Relaxed structures from a DFT study of these cases:
- Si on N's site with added H near the interface of Si3N4 on the polar faces of GaN
- Si on N's site near the interface of Si3N4 on the polar faces of GaN

They can include metastable forms and reference structures, such as a clean host or a free molecule. Learned potentials proposed many of the starting structures, and made any amorphous part.

A periodic cell (Ga75H22N145Si51, charge +4, net moment 2 μB), relaxed in r2SCAN:
293
Lattice="11.4786 0 0 -0.4415 11.4701 0 -0.2932 -0.2245 23.9293" pbc="T T T"
H 7.133 10.345 0
N 10.143 1.237 0.426
N 0.018 6.617 0.532
N 9.173 4.394 0.675
N 6.11 4.978 0.749
N 6.977 1.968 0.813
N 3.826 2.714 0.829
N 0.749 3.563 0.826
N 2.145 8.856 0.838
N 10.521 9.633 0.799
N 4.294 11.092 0.773
N 3.051 5.755 0.862
N 8.27 7.343 0.906
N 5.238 8.069 0.857
N 1.663 0.431 0.986
N 7.38 10.412 0.98
Ga 8.722 2.501 1.221
Ga 9.184 10.99 1.236
Ga 0.356 1.704 1.333
Ga 1.774 7.005 1.296
Ga 10.103 7.81 1.266
Ga 6.506 0.282 1.441
Ga 3.397 0.91 1.422
Ga 5.672 3.177 1.384
Ga 2.565 4.067 1.446
Ga 10.932 4.86 1.384
Ga 7.822 5.537 1.416
Ga 4.744 6.253 1.381
Ga 3.917 9.341 1.446
Ga 0.823 10.166 1.372
Ga 6.967 8.624 1.495
N 9.168 10.963 3.246
N 0.306 1.773 3.324
N 8.774 2.505 3.273
N 10.944 4.817 3.321
N 7.845 5.517 3.349
N 1.686 7.052 3.304
N 10.064 7.817 3.278
N 6.51 0.2 3.405
N 3.492 0.958 3.385
N 5.634 3.257 3.361
N 2.549 3.987 3.409
N 4.795 6.314 3.374
N 6.966 8.628 3.417
N 3.911 9.367 3.378
N 0.796 10.111 3.503
Ga 1.686 0.55 3.837
Ga 10.414 9.641 3.801
Ga 6.993 2 3.937
Ga -0.053 6.572 3.91
Ga 8.262 7.306 3.892
Ga 2.182 8.775 3.919
Ga 10.059 1.244 3.975
Ga 3.896 2.737 4.016
Ga 0.781 3.519 3.991
Ga 9.192 4.261 3.958
Ga 6.073 5.017 3.99
Ga 3.018 5.779 3.954
Ga 5.212 8.077 4.026
Ga 7.421 10.434 3.977
Ga 4.331 11.157 4.042
Ga 0.799 10.147 5.81
N 1.678 0.497 5.898
N 6.997 1.986 5.929
N 9.212 4.286 5.945
N 6.078 5.02 5.947
N -0.072 6.561 5.899
N 8.225 7.315 5.859
N 2.13 8.82 5.928
N 10.447 9.637 5.859
N 10.081 1.218 5.961
N 3.882 2.731 5.978
N 0.791 3.511 5.974
N 2.992 5.8 5.954
N 5.185 8.099 5.976
N 7.443 10.416 5.955
N 4.321 11.15 5.999
Ga 10.006 7.811 6.173
Ga 7.839 5.528 6.513
Ga 6.951 8.643 6.531
Ga 6.541 0.214 6.591
Ga 3.432 0.957 6.611
Ga 0.362 1.726 6.617
Ga 8.746 2.496 6.572
Ga 5.654 3.23 6.572
Ga 2.571 4.009 6.594
Ga 10.974 4.788 6.572
Ga 4.764 6.298 6.573
Ga 1.683 7.062 6.568
Ga 3.867 9.376 6.602
Ga 9.187 10.928 6.614
H 0.604 10.248 7.903
N 8.763 2.562 8.534
N 5.663 3.224 8.53
N 7.848 5.545 8.469
N 4.789 6.298 8.536
N 6.903 8.685 8.496
N 3.811 9.359 8.55
N 6.534 0.205 8.563
N 3.445 0.968 8.576
N 0.392 1.734 8.612
N 2.595 4.005 8.566
N 11.079 4.875 8.605
N 1.655 7.022 8.592
Ga 10.171 8.053 8.578
N 9.192 10.991 8.599
N 0.787 10.194 8.898
Ga 10.068 1.33 9.23
Ga 6.993 1.991 9.198
Ga 3.923 2.737 9.235
Ga 9.208 4.342 9.156
Ga 6.083 4.971 9.166
Ga 3.08 5.742 9.232
Ga 7.906 7.271 9.192
Ga 5.136 8.106 9.157
Ga 7.421 10.44 9.23
Ga 4.308 11.145 9.198
Ga 0.894 3.472 9.293
Si 0.178 6.389 9.263
Ga 2.128 8.84 9.328
Ga 1.765 0.554 9.393
Ga 10.509 10.121 9.699
N 0.014 6.578 10.981
N 8.375 7.393 11.006
N 9.221 4.354 11.059
N 6.165 4.994 11.103
N 5.258 8.058 11.078
N 4.281 11.096 11.129
N 10.07 1.249 11.164
N 7.004 1.975 11.155
N 3.919 2.759 11.181
N 3.036 5.793 11.156
N 2.155 8.83 11.244
N 7.45 10.418 11.187
N 1.739 0.45 11.337
N 0.854 3.512 11.266
N 10.561 9.835 11.569
Ga 6.475 0.179 11.745
Ga 8.77 2.574 11.727
Ga 10.977 4.814 11.713
Ga 4.829 6.258 11.738
Ga 10.125 7.924 11.747
Ga 6.996 8.631 11.741
Ga 5.684 3.222 11.816
Ga 7.886 5.606 11.756
Ga 3.959 9.298 11.818
Ga 3.52 0.982 11.926
Ga 0.352 1.709 11.927
Ga 1.75 7.041 11.884
Ga 2.636 4.039 11.971
Ga 9.074 11.075 12.062
Ga 0.997 10.135 12.162
H 0.171 1.494 13.446
H 3.749 1.127 13.488
N 6.124 0.023 13.568
N 8.956 2.956 13.564
N 10.823 5.191 13.597
N 8.104 5.774 13.638
N 5.038 6.1 13.611
N 10.023 7.784 13.611
N 7.007 8.265 13.588
N 2.97 4.286 13.815
N 1.421 7.128 13.755
N 4.087 8.684 13.765
N 5.6 3.143 13.873
N 9.043 0.001 13.991
H 0.005 4.517 14.042
N 1.61 9.815 14.007
H 6.57 3.392 14.106
Si 9.169 4.571 14.111
Si 8.423 7.418 14.169
Si 5.517 7.603 14.224
H 4.288 9.61 14.178
Si -0.192 6.823 14.297
Si 4.577 4.65 14.385
H 0.474 2.642 14.49
Si 2.414 8.328 14.527
Si 5.611 1.343 14.623
H 9.346 10.981 14.56
Si 6.965 11.192 14.663
Si 8.845 1.742 14.761
N 0.567 3.41 15.155
N 7.269 1.389 15.313
Si 2.194 3.905 15.292
Si 0.914 10.601 15.293
N 1.533 0.809 15.511
N 10.684 10.64 15.687
N 3.395 2.734 15.847
N 9.224 4.326 15.767
N 4.668 0.45 15.916
N 10.121 1.841 15.925
N 5.716 7.643 15.92
N 8.494 7.868 15.853
N 6.596 10.165 15.936
N -0.372 6.784 16.024
N 4.729 4.831 16.102
Si 10.64 3.46 16.201
N 2.825 8.031 16.188
Si -0.087 0.8 16.307
Si 3.034 1.176 16.293
H 9.044 5.098 16.398
N 1.97 5.259 16.403
Si 7.059 8.586 16.462
Si 9.819 7.58 16.916
Si 4.398 7.919 16.928
N 1.301 10.018 16.914
Si 5.281 10.857 16.946
Si 4.557 3.337 17.002
H 6.452 2.068 17.095
Si 3.462 5.391 17.22
Si 0.52 5.746 17.175
Si -0.355 10.188 17.317
N 4.26 9.567 17.544
N -0.382 4.208 17.633
Si 2.525 9.162 17.632
N 5.708 2.352 17.737
H 6.819 6.034 17.843
N 2.595 1.349 17.931
N -0.132 0.307 18.014
N 10.311 8.906 17.952
N 9.405 6.421 18.09
N 4.081 6.691 18.117
N 6.864 0.109 18.183
N 3.502 3.995 18.204
N 7.102 8.756 18.164
H 2.059 0.604 18.349
N 0.615 6.746 18.598
H 8.735 2.139 18.686
Si 7.933 5.98 18.802
Si 2.676 2.724 18.943
Si 7.384 10.351 18.894
N 9.652 2.198 19.122
Si 10.071 3.877 19.071
Si 5.923 1.26 19.167
N 8.365 4.416 19.345
Si 10.364 0.675 19.422
Si 10.574 6.504 19.379
N 2.119 8.841 19.352
N 8.989 10.661 19.51
Si 6.509 8.112 19.729
Si 10.118 9.287 19.66
Si 4.287 6.267 19.843
N 4.985 -0.084 19.961
N 1.305 3.018 19.973
Si 1.617 7.26 19.954
N 3.819 2.286 20.121
N 10.94 4.973 20.089
N 5.437 4.89 20.177
N 2.574 5.849 20.28
N 7.504 6.849 20.256
N 9.905 7.759 20.326
N 4.902 7.913 20.286
N 6.649 9.74 20.327
N 6.408 2.459 20.383
Si 7.118 4.027 20.435
N 2.147 0.307 20.508
Si 1.142 4.647 20.613
N -0.022 9.875 20.617
Si 1.722 10.054 20.595
Si 3.779 0.728 20.793
Si 4.901 3.354 20.754
Si 4.789 9.718 20.81
Si 1.133 1.584 21.049
N 10.992 0.927 21.134
H -0.382 10.693 21.126
Si 8.696 7.366 21.472
H 0.17 8.227 21.529
N 0.711 7.362 21.573
N 3.142 9.863 21.692
Si 7.272 10.082 21.92
N 8.363 0.281 22.133
N 7.356 4.297 22.177
N 0.786 4.82 22.326
N 8.218 8.737 22.343
H 7.546 0.837 22.412
N 4.506 3.634 22.41
N 9.544 6.017 22.367
N 5.54 10.136 22.417
N 4.074 0.933 22.475
Si 9.795 1.262 22.46
N 10.115 3.031 22.51
N 1.663 2.272 22.55
H 5.486 6.13 22.562
Si -0.167 6.221 22.619
Si 8.962 4.39 22.818
Si 5.774 4.726 22.917
Si 4.057 10.823 22.943
Si 3.422 2.404 23.029
Si 0.374 3.342 23.024
H 1.893 8.657 23.742
H 10.192 9.399 23.702
H 7.915 7.273 23.821
H 4.977 7.888 23.765

A periodic cell (Ga75H22N145Si51), relaxed in r2SCAN:
293
Lattice="11.4786 0 0 -0.4415 11.4701 0 -0.2932 -0.2245 23.9293" pbc="T T T"
N 10.152 1.246 0.411
N 0.029 6.623 0.512
N 9.176 4.4 0.663
N 10.529 9.646 0.742
N 6.985 1.969 0.794
N 3.834 2.717 0.832
N 0.759 3.566 0.818
N 6.119 4.977 0.752
N 3.063 5.758 0.823
N 2.166 8.858 0.794
N 4.3 11.095 0.774
N 1.68 0.443 0.857
N 8.274 7.349 0.879
N 5.244 8.07 0.859
N 7.378 10.412 0.954
Ga 8.725 2.507 1.25
Ga 9.189 10.99 1.226
Ga 0.383 1.691 1.337
Ga 1.792 7.017 1.301
Ga 10.111 7.83 1.263
Ga 0.842 10.181 1.342
Ga 3.381 0.909 1.435
Ga 5.685 3.175 1.407
Ga 10.938 4.863 1.39
Ga 7.834 5.551 1.43
Ga 4.743 6.256 1.406
Ga 6.519 0.285 1.461
Ga 2.576 4.085 1.46
Ga 6.977 8.625 1.506
Ga 3.918 9.339 1.465
N 10.085 7.833 3.219
N 9.169 10.982 3.195
N 0.333 1.762 3.314
N 8.784 2.517 3.27
N 10.953 4.816 3.299
N 7.859 5.531 3.34
N 1.705 7.07 3.279
N 6.52 0.206 3.408
N 3.487 0.959 3.385
N 5.646 3.263 3.366
N 2.559 4.003 3.406
N 4.803 6.318 3.376
N 6.978 8.634 3.405
N 3.916 9.368 3.385
N 0.828 10.124 3.35
Ga 10.457 9.669 3.775
Ga 1.686 0.508 3.893
Ga -0.047 6.588 3.917
Ga 8.306 7.328 3.929
Ga 2.153 8.81 3.934
Ga 10.073 1.242 3.982
Ga 7.006 2.004 3.971
Ga 3.9 2.744 4.031
Ga 0.788 3.523 4.005
Ga 9.204 4.28 3.983
Ga 6.094 5.032 4.016
Ga 3.017 5.803 3.992
Ga 7.445 10.432 3.996
Ga 5.231 8.084 4.051
Ga 4.337 11.158 4.059
N 10.451 9.724 5.694
N -0.045 6.549 5.824
N 8.267 7.332 5.829
N 1.691 0.488 5.91
N 10.087 1.237 5.949
N 7.008 1.99 5.942
N 9.222 4.299 5.945
N 2.125 8.833 5.927
N 3.895 2.739 5.979
N 0.802 3.514 5.97
N 6.098 5.031 5.953
N 3.001 5.815 5.964
N 5.204 8.102 5.983
Ga 0.771 10.137 6.011
N 7.454 10.415 5.954
N 4.33 11.151 6.006
Ga 10.076 7.896 6.358
Ga 6.562 0.204 6.614
Ga 3.448 0.964 6.633
Ga 0.365 1.737 6.634
Ga 8.766 2.516 6.599
Ga 5.672 3.247 6.598
Ga 2.577 4.021 6.614
Ga 10.987 4.83 6.595
Ga 7.872 5.581 6.562
Ga 4.776 6.304 6.604
Ga 1.644 7.063 6.617
Ga 7.002 8.618 6.585
Ga 3.875 9.365 6.627
Ga 9.217 10.917 6.631
H 0.533 10.171 8.006
N 5.669 3.221 8.545
N 7.807 5.524 8.493
N 6.876 8.664 8.525
N 6.539 0.199 8.576
N 3.471 0.984 8.586
N 0.405 1.744 8.616
N 8.774 2.581 8.55
N 2.61 3.993 8.577
N 11.104 4.839 8.615
N 4.793 6.285 8.553
N 1.704 6.977 8.62
Ga 10.198 8 8.552
N 3.803 9.342 8.567
N 9.192 11.048 8.591
N 0.865 10.271 8.959
Ga 9.214 4.389 9.148
Ga 10.075 1.317 9.228
Ga 7.012 1.988 9.192
Ga 3.936 2.742 9.235
Ga 6.111 4.99 9.172
Ga 3.072 5.75 9.235
Si 0.082 6.478 9.239
Ga 8.175 7.33 9.172
Ga 5.172 8.094 9.162
Ga 7.458 10.397 9.201
Ga 4.309 11.125 9.19
Ga 0.88 3.495 9.282
Ga 2.088 8.813 9.318
Ga 1.771 0.576 9.397
Ga 10.491 9.917 9.616
N 0.033 6.543 11.027
N 9.209 4.357 11.074
N 6.144 4.974 11.126
N 8.275 7.355 11.118
N 5.229 8.053 11.101
N 4.276 11.089 11.134
N 10.068 1.265 11.174
N 7.002 1.962 11.164
N 3.917 2.751 11.196
N 3.04 5.779 11.176
N 7.448 10.402 11.183
N 0.852 3.501 11.278
N 2.136 8.819 11.259
N 1.754 0.466 11.377
N 10.554 9.843 11.591
Ga 6.486 0.153 11.718
Ga 8.773 2.583 11.716
Ga 10.975 4.824 11.698
Ga 4.822 6.252 11.732
Ga 10.083 7.906 11.657
Ga 6.982 8.605 11.743
Ga 5.686 3.219 11.799
Ga 7.859 5.614 11.768
Ga 3.929 9.281 11.797
Ga 3.534 0.977 11.911
Ga 0.346 1.711 11.925
Ga 1.72 7.019 11.873
Ga 2.624 4.037 11.954
Ga 9.096 11.054 12.005
Ga 0.946 10.124 12.126
H 3.898 1.169 13.507
H 0.147 1.531 13.455
N 6.108 -0.02 13.551
N 8.928 2.952 13.576
N 10.796 5.18 13.611
N 5.019 6.101 13.626
N 10.005 7.772 13.592
N 6.982 8.29 13.632
N 8.064 5.761 13.684
N 2.961 4.266 13.821
N 1.411 7.113 13.774
N 4.068 8.671 13.783
N 5.588 3.142 13.874
N 9.014 0.006 13.987
H -0.018 4.514 14.04
N 1.607 9.808 14.016
H 6.558 3.379 14.111
Si 9.142 4.567 14.115
Si 8.41 7.415 14.147
Si 5.505 7.604 14.225
H 4.268 9.607 14.171
Si -0.219 6.824 14.27
Si 4.57 4.643 14.371
H 0.45 2.648 14.474
Si 2.398 8.319 14.52
H 9.316 10.976 14.53
Si 5.549 1.313 14.555
Si 6.943 11.179 14.645
Si 8.808 1.724 14.746
N 0.559 3.385 15.177
N 7.221 1.374 15.293
Si 2.183 3.893 15.286
Si 0.906 10.59 15.288
N 1.52 0.799 15.516
N 10.677 10.631 15.695
N 9.208 4.316 15.78
N 4.643 0.429 15.915
N 10.089 1.829 15.93
N 3.376 2.721 15.86
N 5.703 7.632 15.935
N 8.488 7.871 15.854
N 6.582 10.165 15.943
N -0.382 6.783 16.022
N 4.718 4.819 16.102
Si 10.619 3.448 16.195
N 2.81 8.027 16.205
Si -0.106 0.797 16.289
Si 3.021 1.161 16.294
H 9.054 5.108 16.39
N 1.962 5.245 16.41
Si 7.049 8.582 16.445
Si 9.813 7.582 16.902
Si 4.386 7.916 16.929
N 1.297 10.028 16.928
Si 5.267 10.852 16.932
Si 4.545 3.326 16.991
H 6.414 2.033 17.055
Si 3.458 5.381 17.214
Si 0.508 5.746 17.159
Si -0.359 10.193 17.319
N 11.084 4.202 17.629
Si 2.518 9.158 17.625
N 4.255 9.564 17.558
N 5.699 2.34 17.723
H 6.815 6.035 17.837
N 2.59 1.338 17.938
N -0.143 0.312 18.014
N 10.31 8.907 17.953
N 9.401 6.429 18.09
N 4.074 6.681 18.119
N 6.862 0.108 18.181
N 3.503 3.988 18.207
N 7.099 8.755 18.159
H 2.041 0.6 18.35
H 8.744 2.134 18.65
N 0.612 6.74 18.594
Si 7.93 5.983 18.794
Si 2.671 2.72 18.938
Si 7.379 10.348 18.884
N 9.64 2.198 19.127
Si 10.064 3.879 19.06
Si 5.924 1.261 19.154
N 8.357 4.418 19.338
Si 10.361 0.678 19.423
Si 10.571 6.505 19.372
N 2.114 8.837 19.354
N 8.983 10.662 19.512
Si 6.506 8.116 19.722
Si 10.115 9.288 19.655
Si 4.283 6.265 19.836
Si 1.611 7.256 19.948
N 4.98 -0.074 19.955
N 1.294 3.017 19.961
N 3.805 2.293 20.129
N 10.931 4.973 20.081
N 5.432 4.891 20.169
N 7.5 6.85 20.249
N 2.57 5.847 20.277
N 9.905 7.761 20.321
N 4.9 7.914 20.284
N 6.641 9.745 20.319
N 6.4 2.464 20.369
Si 7.113 4.029 20.433
N 2.144 0.307 20.512
Si 1.13 4.644 20.606
N -0.026 9.879 20.615
Si 1.721 10.053 20.595
Si 3.777 0.733 20.796
Si 4.895 3.357 20.752
Si 4.785 9.728 20.805
Si 1.132 1.588 21.05
N 10.991 0.929 21.133
H -0.384 10.7 21.121
Si 8.697 7.365 21.465
H 0.171 8.226 21.523
N 0.71 7.36 21.562
N 3.142 9.868 21.686
Si 7.27 10.091 21.913
N 8.363 0.287 22.131
N 7.359 4.295 22.169
N 0.781 4.822 22.313
N 8.215 8.743 22.314
N 4.513 3.634 22.407
N 9.544 6.018 22.352
N 5.536 10.146 22.404
H 7.56 0.823 22.482
N 4.078 0.937 22.473
Si 9.799 1.267 22.48
N 1.675 2.292 22.532
N 10.121 3.038 22.497
H 5.495 6.118 22.555
Si -0.165 6.225 22.629
Si 8.965 4.39 22.82
Si 5.78 4.719 22.933
Si 3.426 2.406 23.039
Si 0.381 3.348 23.027
Si 4.056 10.828 22.956
H 10.188 9.412 23.647
H 1.942 8.645 23.702
H 7.904 7.268 23.798
H 4.974 7.883 23.768
H 6.811 10.113 23.913

A periodic cell (Ga75H22N145Si51, charge +4), relaxed in r2SCAN:
293
Lattice="11.4786 0 0 -0.4415 11.4701 0 -0.2932 -0.2245 23.9293" pbc="T T T"
H 7.156 10.324 0.01
N 10.153 1.234 0.429
N 0.029 6.616 0.537
N 9.18 4.394 0.678
N 6.988 1.966 0.813
N 3.839 2.712 0.829
N 0.761 3.561 0.825
N 6.127 4.977 0.753
N 2.162 8.854 0.836
N 10.534 9.63 0.813
N 4.305 11.091 0.773
N 3.071 5.751 0.854
N 8.291 7.345 0.924
N 5.26 8.068 0.867
N 1.677 0.428 0.985
N 7.394 10.406 0.991
Ga 8.732 2.5 1.222
Ga 9.197 10.989 1.244
Ga 0.368 1.701 1.329
Ga 1.794 7.001 1.286
Ga 10.122 7.807 1.284
Ga 6.518 0.279 1.439
Ga 3.41 0.909 1.422
Ga 5.684 3.176 1.384
Ga 2.579 4.066 1.443
Ga 10.942 4.854 1.381
Ga 7.836 5.539 1.426
Ga 4.761 6.251 1.384
Ga 3.934 9.338 1.447
Ga 0.84 10.163 1.371
Ga 6.986 8.62 1.516
N 0.319 1.767 3.318
N 8.785 2.507 3.272
N 10.958 4.807 3.315
N 1.714 7.048 3.293
N 10.089 7.817 3.313
N 9.181 10.962 3.257
N 6.522 0.199 3.404
N 3.507 0.957 3.383
N 5.65 3.261 3.363
N 2.566 3.983 3.403
N 7.864 5.527 3.365
N 4.817 6.313 3.375
N 6.988 8.623 3.441
N 3.929 9.363 3.379
N 0.812 10.109 3.509
Ga 1.701 0.55 3.838
Ga 10.436 9.653 3.808
Ga 7.005 1.999 3.939
Ga -0.014 6.55 3.896
Ga 8.285 7.309 3.919
Ga 2.199 8.77 3.919
Ga 10.072 1.249 3.978
Ga 3.913 2.735 4.016
Ga 0.8 3.51 3.985
Ga 9.206 4.259 3.962
Ga 6.092 5.017 4
Ga 3.043 5.772 3.952
Ga 5.226 8.074 4.035
Ga 7.432 10.438 3.989
Ga 4.343 11.155 4.043
Ga 0.831 10.149 5.823
N 1.691 0.498 5.891
N 7.006 1.989 5.928
N 9.224 4.29 5.944
N 3.024 5.787 5.944
N -0.027 6.53 5.884
N 8.292 7.34 5.929
N 2.149 8.81 5.922
N 10.473 9.641 5.909
N 10.088 1.224 5.956
N 3.902 2.726 5.976
N 0.813 3.495 5.961
N 6.111 5.029 5.957
N 5.209 8.096 5.982
N 7.448 10.424 5.96
N 4.327 11.146 5.997
Ga 10.096 7.805 6.09
Ga 7.867 5.538 6.541
Ga 6.54 0.221 6.596
Ga 3.441 0.955 6.613
Ga 0.369 1.718 6.617
Ga 8.752 2.502 6.576
Ga 5.668 3.236 6.579
Ga 2.588 4 6.594
Ga 10.992 4.758 6.567
Ga 4.786 6.296 6.582
Ga 1.722 7.046 6.568
Ga 6.965 8.657 6.555
Ga 3.881 9.372 6.605
Ga 9.182 10.946 6.633
H 0.511 10.158 7.895
N 8.744 2.598 8.532
N 5.662 3.239 8.533
N 7.88 5.608 8.49
N 4.802 6.297 8.541
N 6.877 8.711 8.509
N 3.788 9.354 8.549
N 6.499 0.224 8.563
N 3.414 0.948 8.575
N 0.385 1.707 8.605
N 2.604 3.987 8.56
N 11.101 4.791 8.585
N 1.697 6.977 8.573
Ga 10.215 8.009 8.645
N 9.124 11.082 8.591
N 0.697 10.11 8.891
Ga 10.047 1.367 9.23
Ga 6.985 2.003 9.2
Ga 3.918 2.721 9.234
Ga 9.211 4.362 9.157
Ga 6.099 4.987 9.175
Ga 3.092 5.724 9.231
Si 0.175 6.341 9.157
Ga 7.908 7.34 9.242
Ga 5.121 8.109 9.164
Ga 7.387 10.469 9.232
Ga 4.285 11.141 9.201
Ga 0.906 3.439 9.288
Ga 2.105 8.809 9.314
Ga 1.723 0.499 9.376
Ga 10.364 10.113 9.656
N -0.017 6.603 10.897
N 9.204 4.366 11.059
N 6.147 4.993 11.111
N 8.329 7.39 11.06
N 5.237 8.061 11.084
N 4.263 11.095 11.131
N 10.054 1.264 11.165
N 6.992 1.979 11.156
N 3.904 2.751 11.179
N 3.021 5.79 11.154
N 2.133 8.83 11.23
N 7.427 10.426 11.19
N 1.713 0.438 11.318
N 0.842 3.517 11.261
N 10.518 9.837 11.541
Ga 6.453 0.187 11.748
Ga 8.757 2.586 11.729
Ga 10.964 4.834 11.682
Ga 4.81 6.26 11.742
Ga 10.086 7.934 11.747
Ga 5.666 3.22 11.815
Ga 7.861 5.609 11.773
Ga 6.967 8.643 11.761
Ga 3.933 9.298 11.815
Ga 3.491 0.974 11.92
Ga 0.338 1.711 11.919
Ga 1.72 7.041 11.853
Ga 2.624 4.037 11.97
Ga 0.959 10.128 12.137
Ga 9.054 11.087 12.059
H 0.179 1.49 13.44
H 3.699 1.113 13.48
N 6.111 0.034 13.573
N 8.944 2.961 13.566
N 10.814 5.199 13.575
N 5.028 6.105 13.615
N 10.01 7.788 13.611
N 6.991 8.275 13.605
N 8.088 5.775 13.653
N 1.406 7.127 13.733
N 2.966 4.286 13.813
N 4.071 8.688 13.763
N 5.59 3.143 13.874
N 9.031 0.007 13.99
H 0.001 4.525 14.011
N 1.585 9.813 13.992
H 6.562 3.392 14.1
Si 9.162 4.576 14.109
Si 8.409 7.42 14.173
Si 5.503 7.608 14.229
H 4.269 9.615 14.176
Si -0.202 6.826 14.289
Si 4.57 4.652 14.385
H 0.466 2.648 14.481
Si 2.397 8.328 14.515
Si 5.609 1.351 14.633
H 9.335 10.985 14.556
Si 6.955 11.196 14.664
Si 8.838 1.746 14.762
N 0.561 3.417 15.145
N 7.263 1.393 15.32
Si 2.188 3.906 15.288
Si 0.902 10.603 15.283
N 1.526 0.811 15.51
N 10.674 10.645 15.684
N 3.388 2.735 15.849
N 9.228 4.334 15.764
N 4.662 0.454 15.919
N 10.116 1.846 15.924
N 5.706 7.645 15.924
N 8.487 7.871 15.856
N 6.587 10.168 15.937
N -0.377 6.786 16.018
N 4.725 4.832 16.103
Si 10.639 3.465 16.196
N 2.813 8.034 16.18
Si -0.094 0.803 16.305
Si 3.027 1.177 16.293
H 9.046 5.105 16.395
N 1.966 5.26 16.4
Si 7.051 8.588 16.462
Si 9.815 7.583 16.914
Si 4.386 7.921 16.925
N 1.293 10.021 16.906
Si 5.273 10.858 16.947
Si 4.551 3.338 17.002
H 6.449 2.072 17.097
Si 3.456 5.391 17.219
Si 0.517 5.749 17.171
Si -0.362 10.191 17.313
N 4.25 9.569 17.542
N -0.382 4.209 17.631
Si 2.514 9.164 17.625
N 5.704 2.355 17.738
H 6.816 6.037 17.845
N 2.591 1.35 17.932
N -0.137 0.31 18.013
N 10.308 8.908 17.951
N 9.404 6.424 18.089
N 4.071 6.693 18.115
N 6.861 0.109 18.184
N 3.498 3.996 18.205
N 7.098 8.758 18.164
H 2.051 0.606 18.349
N 0.613 6.747 18.595
H 8.737 2.14 18.685
Si 7.933 5.982 18.802
Si 2.674 2.724 18.944
Si 7.382 10.352 18.894
N 9.652 2.199 19.125
Si 10.071 3.879 19.068
Si 5.922 1.261 19.167
N 8.366 4.418 19.343
N 2.115 8.843 19.349
Si 10.364 0.676 19.422
Si 10.572 6.505 19.377
N 8.988 10.663 19.512
Si 6.509 8.112 19.728
Si 10.118 9.288 19.659
Si 4.285 6.268 19.84
Si 1.615 7.261 19.95
N 4.986 -0.084 19.963
N 1.305 3.019 19.975
N 3.819 2.288 20.122
N 10.939 4.975 20.089
N 5.437 4.892 20.177
N 2.572 5.851 20.279
N 7.505 6.85 20.257
N 9.905 7.761 20.326
N 4.901 7.914 20.284
N 6.65 9.739 20.329
N 6.409 2.46 20.383
Si 7.12 4.027 20.434
N 2.148 0.307 20.509
Si 1.142 4.649 20.611
N -0.022 9.877 20.618
Si 1.722 10.054 20.595
Si 3.78 0.729 20.793
Si 4.902 3.356 20.754
Si 4.789 9.718 20.809
Si 1.135 1.585 21.05
N 10.993 0.928 21.135
H -0.382 10.694 21.126
Si 8.697 7.367 21.473
H 0.169 8.229 21.528
N 0.711 7.364 21.573
N 3.143 9.862 21.692
Si 7.273 10.082 21.921
N 8.365 0.279 22.138
N 7.362 4.296 22.176
N 0.788 4.821 22.326
N 8.22 8.736 22.349
H 7.55 0.836 22.418
N 4.514 3.634 22.412
N 9.547 6.019 22.371
N 5.542 10.133 22.419
N 4.078 0.932 22.476
Si 9.799 1.26 22.461
N 10.119 3.03 22.514
N 1.669 2.272 22.55
H 5.492 6.129 22.566
Si -0.164 6.223 22.619
Si 8.967 4.39 22.818
Si 5.783 4.725 22.919
Si 4.061 10.821 22.943
Si 3.429 2.403 23.028
Si 0.381 3.342 23.023
H 1.911 8.661 23.739
H 10.199 9.389 23.715
H 7.939 7.281 23.839
H 5.009 7.892 23.775
